Calculated properties

diamond cubic Si, complex formed by a substitutional Sb impurity and a substitutional Se impurity, charge 0, spin 1/2, about C3v symmetry, nucleus: Si with 3 Si at 2.33 to 2.34 Å and 1 Se at 2.42 Å, with the most spin, mean of 3 alike; DFT-HSE06 (remark: probably depends on the cell's size); net spin on the atom (in its Voronoi cell): 0.103 electrons; net s spin on the atom (in its PAW sphere): 0.003 electrons; net p spin on the atom (in its PAW sphere): 0.034 electrons
amorphous-phase Ga2O3, Ga atom (bonded to 4 O; to 5 O without the defect; 2.20 Å from the defect) at an O vacancy (charge +2; the missing O was bonded to 3 Ga; nearest metals Ga at 1.9 Å, Ga at 2.2 Å, Ga at 2.9 Å, Ga at 3.0 Å and Ga at 3.2 Å); LAK on r²SCAN geometries (remark: such values missed their lab check; a learned potential made the glass; includes a lasting rearrangement of the glass); quadrupole coupling C_Q of ⁷¹Ga: 18.6 MHz
regular silicon-silicon bond near the interface of SiO2 with (001) silicon (structural model 3), 1.6 Å into the Si from interface 1, total charge 0, reaction: Si-Si + HCl → Si-Cl + H-Si; HSE06 + transition-state theory with a kT/h prefactor (remark: one path at one site in one model; more than one step, with one saddle converged; not checked against measurements); log10 of the zero-point-corrected forward rate per second (at 125 °C): -5.0; log10 of the zero-point-corrected forward rate per second (at 400 °C): 2.6; log10 of the zero-point-corrected reverse rate per second (at 125 °C): 1.4; log10 of the zero-point-corrected reverse rate per second (at 400 °C): 6.3
heavily silicon-doped BAs (F-43m, 2.3×10²¹ dopant atoms/cm³ on 6.25% of the arsenic sites), periodic dopants in charge state q = 0, undoped lattice parameters from r2SCAN, w/o SOC; LAK on r²SCAN geometries (remark: not checked against measurements); Fermi level below the valence band edge (undoped host with as many holes in jellium): 0.587 eV
MgO (Fm-3m), Li on Mg's site next to Sc on Mg's site, in its lowest form at each charge; DFT-HSE06 (remark: the supercell may bias an open shell's anisotropy; not checked against measurements); slope of the formation energy with tensile biaxial strain in the (001) plane (charge +1, Fermi level at the valence band top, minimum over orientations): -70 meV/%; slope of the formation energy with tensile biaxial strain in the (001) plane (charge +1, Fermi level at the valence band top, maximum over orientations): -51 meV/%; slope of the formation energy with tensile strain under uniaxial stress along [110] (charge +1, Fermi level at the valence band top, minimum over orientations): -39 meV/%; slope of the formation energy with tensile strain under uniaxial stress along [110] (charge +1, Fermi level at the valence band top, maximum over orientations): -21 meV/%
Si–N bond-breaking reaction with two HF in aqueous etching of SiCN, modeled by the Si(CH3)(NH2)2-NHSiH3 cluster, microsolvated by 3 additional H2O, c(preassociated etchant) = 1 mol/L, competing associative path, not the lowest path found; r²SCAN-D4/SMD//B3LYP-D4 (remark: this method missed its lab check; ωB97M-V's Si-N barriers are far below those from measured etch rates); Gibbs energy barrier at 25 °C (largest rise from the reactants or any minimum reached first): 40.7 kJ/mol
zinc-blende SiGe (F-43m), Cr on Si's site, an ordered alloy, charge -1, spin 3/2, about C3v symmetry, nucleus: Ge with 3 Si at 2.37 to 2.40 Å and 1 Cr at 2.46 Å, 2.46 Å from the atom with the most spin, mean of 3 alike; PBEsol on HSE06 geometries (remark: may be spin-contaminated); net spin on the atom (in its Voronoi cell): -0.065 electrons
SrHfO3 perovskite with 2 Gd on Sr sites and 1 strontium vacancy per 8 f.u., unstressed, most stable arrangement identified, Pm space group, pseudo-cubic notation with a ≤ b ≤ c; PBEsol on r²SCAN+rVV10 geometries (remark: not checked against measurements); mean Born effective charge of Sr along a: 2.45 e; mean Born effective charge of Sr along b: 2.48 e; mean Born effective charge of Sr along c: 2.56 e; mean Born effective charge of Gd along a: 3.96 e; mean Born effective charge of Gd along b: 3.62 e; mean Born effective charge of Gd along c: 3.73 e
reaction WF6* → WF5* + F* on Si-terminated tetragonal WSi2(112) precovered with 3.2 N(CH3)2 per nm², slab cell with a surface area of 1.24 nm²; r²SCAN+rVV10//rev-vdW-DF2 (remark: the same calculation in rev-vdW-DF2 missed its lab check on clean surfaces' barriers; the clean surface's value is doubtful; it binds differently on the clean surface); energy of the transition state less that on the clean surface, both relative to the gas: 0.29 eV
H interstitial in an amorphous Ga-Zn mixed oxide (Ga:Zn = 5:1 by moles of metal), model 2 (174 atoms/cell); r²SCAN + transition-state theory (remark: a learned potential made the glass; the activation energy is too high, to judge by measurements); activation energy of the defect's diffusivity (charge +1, 100 to 400 °C): 0.68 eV; log10 of the diffusivity's Arrhenius prefactor in cm²/s (charge +1, 100 to 400 °C): -3.1
Mo(110), with half a layer of O in threefold hollows (2×1), C atom (in C9H24N3Zr; bonded to 2 H, N, C and Zr) of reacted Zr(NEtMe)4 (split into C9H24N3Zr (on Mo and O) and C3H8N (on Mo)), coverage 0.55 per nm²; r²SCAN+rVV10 (remark: other products may be lower); shortest bond length C-H: 1.09 Å; longest bond length C-H: 1.13 Å; bond length C-N: 1.48 Å; bond length C-C: 1.52 Å; bond length C-Zr: 2.55 Å; height above the adsorbate-free surface's top heavy atom: 2.0 Å
Rh/Hf(0001) (single adatom, B step, triangular microfacet); transition-state theory on RPBE with PBEsol's prefactor (remark: the same calculation in r2SCAN+rVV10 missed its lab check on barriers; the program warned about an electronic state; the prefactor is assumed, and may be tenfold off); rate per path of descending the step by exchange (25 °C): 3.1 s⁻¹; rate per path of descending the step by exchange (100 °C): 800 s⁻¹; rate per path of descending the step by exchange (250 °C): 440000 s⁻¹; rate per path of descending the step by exchange (400 °C): 1.5e+07 s⁻¹
gaseous PCl2(NiPr2), name: dichloro(diisopropylamino)phosphine; G0W0@ωB97X-D3(BJ)//ωB97X-D3(BJ); binding energy of occupied level 7 (counted from the highest, with levels of like energy grouped): 12.5 eV; binding energy of occupied level 8 (counted from the highest, with levels of like energy grouped): 12.8 eV; binding energy of occupied level 9 (counted from the highest, with levels of like energy grouped): 13.1 eV; binding energy of occupied level 10 (counted from the highest, with levels of like energy grouped): 13.5 eV; binding energy of occupied level 11 (counted from the highest, with levels of like energy grouped): 14.0 eV; binding energy of occupied level 12 (counted from the highest, with levels of like energy grouped): 14.2 eV
wurtzite-type AlN with magnesium substituted on 16.7% and titanium on 16.7% of the cation sites, (0001)-oriented film at -3% epitaxial strain, biaxial, one Al32Mg8Ti8N48 special quasirandom structure, uniform switching through the hexagonal layered (h-BN-type) phase; r²SCAN+rVV10 (remark: this method missed its lab check; real films switch at far lower fields); intrinsic coercive field from the path's steepest slope (forward): 40.8 MV/cm; intrinsic coercive field from the path's steepest slope (backward): 39.4 MV/cm
gas-phase reaction Ti(OH)2I2 + H2O → Ti(OH)3I + HI; PW6B95-D3(BJ)//ωB97X-D3(BJ) (remark: the same calculation in ωB97M-V missed its lab check on activation energies); activation enthalpy at 298 K (from separated reactants, singlet path): 21.8 kJ/mol
α-quartz SiO2 (P3221), P on Si's site next to P on Si's site, net spin 1 μB at charge -1 and 0 μB at charge -2, in a metastable form at charge -1; DFT-HSE06 (remark: one charge is never the lowest (negative U); such values missed their lab check); relaxation energy (charge -1, from the geometry of charge -2): 1.75 eV; relaxation energy (charge -2, from the geometry of charge -1): 1.85 eV